Computed values

O-vacancy defect near the interface of an amorphous Al2O3 film on amorphous In3GaZn2O8, mixed Al/Ga/In coordination (1/1/1), 0.6 Å inside a-In3GaZn2O8 from interface 2 by HISS (remark: one site in one model; a metastable level in HSE06; the glass itself may hold the carrier; the same calculation in HSE06 missed its lab check) → E(+1/0) − EV, with EV of amorphous In3GaZn2O8 2.98 eV